formula & system & theory & remark & result \\
\hline
initially bare TiN(100), after adsorbing 5.6 Cl per nm² & 0.71 nm² cell & r2SCAN+rVV10 & - & mean net atomic charge (Bader) before modification, surface Ti that gains 1 added Cl neighbours 1.84 e; mean Bader charge of surface Ti bonded to 1 added Cl, after modification 2.00 e; ⟨d(Ti–N)⟩ of the intact back bonds before modification for surface Ti bonded to 1 of the added Cl atoms 2.092 angstrom; mean Ti–N back-bond length after modification, intact back bonds of surface Ti bonded to 1 added Cl 2.155 angstrom \\
InP(110) slab with 0.7 HCl per nm² adsorbed on its originally bare surface & 1.47 nm² cell & r2SCAN+rVV10 & - & mean net atomic charge (Bader) before modification, surface P that gains 1 added H neighbours -0.82 e; mean Bader charge of surface P bonded to 1 added H, after modification -0.15 e; ⟨d(P–In)⟩ of the intact back bonds before modification for surface P bonded to 1 of the added H atoms 2.528 angstrom; mean P–In back-bond length after modification, intact back bonds of surface P bonded to 1 added H 2.580 angstrom \\
Br adsorbed on clean Cu(111), coverage 18.2 nm⁻² & 0.66 nm² cell & r2SCAN+rVV10 & a rebuilt layer, which a real surface needn't reach & pre-modification mean Bader charge, lifted surface Cu bonded to 3 added Br -0.03 e; ⟨q$_{Bader}$⟩ after modification, lifted surface Cu bonded to 3 added Br 0.62 e; bond length d$_{avg}$ before modification (unbroken backbonds to Cu neighbors, lifted surface Cu coordinated to 3 added Br) 2.517 angstrom; mean Cu–Cu back-bond length after modification (intact bonds, lifted surface Cu bound to 3 added Br) 3.125 angstrom \\
fluorinated wurtzite ZnO(0001) surface with 5.6 bridging F atoms per nm², following uptake of 1.8 HF molecules per nm² & 1.08 nm² cell & r2SCAN+rVV10 & a rebuilt layer, which a real surface needn't reach; the polar slab has an unscreened field & pre-modification mean Bader charge, lifted surface O bonded to 1 added H -1.26 e; ⟨q$_{Bader}$⟩ after modification, lifted surface O bonded to 1 added H -1.23 e; initial mean length of the O–Zn back bonds that survive modification, for surface O that ends up lifted and bonded to 1 added H 1.993 angstrom; average length of the intact O–Zn back bonds after surface modification (lifted surface O bonded to 1 added H) 2.057 angstrom \\
otherwise bare amorphous HfO$_{2}$ slab carrying 7.5 adsorbed HCl per nm² & 1.20 nm² cell & r2SCAN+rVV10 & a rebuilt layer, which a real surface needn't reach; one patch of a glass that a learned potential made & pre-modification mean Bader charge, lifted surface Hf bonded to 6 added Cl 2.67 e; ⟨q$_{Bader}$⟩ after modification, lifted surface Hf bonded to 6 added Cl 2.48 e \\
initially bare AlN(10-10), after adsorbing 1.1 HF per nm² & 0.93 nm² cell & r2SCAN+rVV10 & - & mean net atomic charge (Bader) before modification, surface N that gains 1 added H neighbours -2.42 e; mean Bader charge of surface N bonded to 1 added H, after modification -2.04 e; ⟨d(N–Al)⟩ of the intact back bonds before modification for surface N bonded to 1 of the added H atoms 1.804 angstrom; mean N–Al back-bond length after modification, intact back bonds of surface N bonded to 1 added H 1.891 angstrom \\
rearranged OH-terminated amorphous InGaZnO$_{4}$ with 6.9 OH/nm² replaced by F & 1.16 nm² cell & r2SCAN+rVV10 & one patch of a glass that a learned potential made & mean net atomic charge (Bader) before modification, surface In that gains 1 added F neighbours 1.96 e; mean Bader charge of surface In bonded to 1 added F, after modification 1.99 e; ⟨d(In–O)⟩ of the intact back bonds before modification for surface In bonded to 1 of the added F atoms 2.175 angstrom; mean In–O back-bond length after modification, intact back bonds of surface In bonded to 1 added F 2.148 angstrom \\
initially bare rutile TiO2(110), after adsorbing 2.6 HF per nm² & 1.15 nm² cell & r2SCAN+rVV10 & a rebuilt layer, which a real surface needn't reach; sensitive to the slab's thickness & mean net atomic charge (Bader) before modification, surface Ti that gains 1 added F neighbours 2.33 e; mean Bader charge of surface Ti bonded to 1 added F, after modification 2.39 e; ⟨d(Ti–O)⟩ of the intact back bonds before modification for surface Ti bonded to 1 of the added F atoms 1.961 angstrom; mean Ti–O back-bond length after modification, intact back bonds of surface Ti bonded to 1 added F 1.974 angstrom \\